| crystal | case | theory | remark | thermochemical threshold energy at 0 K [eV] |
|---|---|---|---|---|
| the gas-phase dissociative ionization e⁻ + RuH(PF3)4 → Ru(PF3)4⁺ + H + 2 e⁻ | - | ωB97M-V//ωB97X-D3(BJ) | not checked against measurements | 10.18 |
| gas-phase dissociative electron attachment e⁻ + Li(MeCp) → Li⁻ + MeCp | - | PBE0-D3(BJ)//ωB97X-D3(BJ) | not checked against measurements | 2.86 |
| Rh(CO)₃ + I⁻ channel of DEA to gaseous RhI(CO)₃ | - | r2SCAN-D4//ωB97X-D3(BJ) | not checked against measurements | -0.30 |
| CCl₂Br⁺ + F + 2e⁻ channel in electron ionization of gaseous CFCl₂Br | - | CCSD(T)//ωB97X-D3(BJ) | - | 12.45 |
| gas-phase dissociative electron attachment e⁻ + CrCp → Cr⁻ + Cp | - | B2GP-PLYP-D3(BJ)//ωB97X-D3(BJ) | not checked against measurements | 2.05 |
| the gas-phase dissociative electron attachment e⁻ + GeH2(OMe) → GeH2 + OCH3⁻ | - | B2GP-PLYP-D3(BJ)//ωB97X-D3(BJ) | not checked against measurements | 1.20 |
| gas-phase ion-pair dissociation e⁻ + GaH(NH₂)₂ → Ga(NH₂)₂⁺ + H⁻ + e⁻ | - | B2GP-PLYP-D3(BJ)//ωB97X-D3(BJ) | not checked against measurements | 9.57 |
| the gas-phase ion-pair formation e⁻ + Ge(OH)(acac) → Ge(acac)⁺ + OH⁻ + e⁻ | acac: acetylacetonato | r2SCAN-D4//ωB97X-D3(BJ) | not checked against measurements | 8.25 |
| gas-phase electron-impact dissociative ionization MnI(CO)₄ + e⁻ → CO⁺ + MnI(CO)₃ + 2e⁻ | - | r2SCAN-D4//ωB97X-D3(BJ) | not checked against measurements; a ground state's spin is unsure | 15.19 |
| the gas-phase dissociative electron attachment e⁻ + CrS3 → CrS2 + S⁻ | - | CCSD(T)//ωB97X-D3(BJ) | not checked against measurements; some of this molecule's thresholds have a large triples correction | 1.42 |
| gas-phase dissociative ionization e⁻ + PH2(NEt2) → PH(NEt2)⁺ + H + 2 e⁻ | - | ωB97M-V//ωB97X-D3(BJ) | not checked against measurements | 9.55 |
| gas-phase dissociative electron attachment e⁻ + SbH2Ph → SbHPh + H⁻ | - | r2SCAN-D4//ωB97X-D3(BJ) | not checked against measurements | 1.94 |
| gas-phase dissociative electron attachment e⁻ + SiMe(OEt)2 → Si(OEt)2⁻ + CH3 | - | PBE0-D3(BJ)//ωB97X-D3(BJ) | not checked against measurements | 1.92 |
| the gas-phase dissociative ionization e⁻ + HfBr(NMe2)3 → HfBr(NMe2)2⁺ + NMe2 + 2 e⁻ | - | B2GP-PLYP-D3(BJ)//ωB97X-D3(BJ) | not checked against measurements | 10.22 |
| gas-phase dissociative ionization e⁻ + Mg(OH)(OiPr) → Mg(OiPr)⁺ (rearranged) + OH + 2 e⁻ | - | B2GP-PLYP-D3(BJ)//ωB97X-D3(BJ) | not checked against measurements | 11.75 |
| the gas-phase ion-pair formation e⁻ + CBrI2 → CBrI⁺ + I⁻ + e⁻ | - | ωB97M-V//ωB97X-D3(BJ) | not checked against measurements | 7.31 |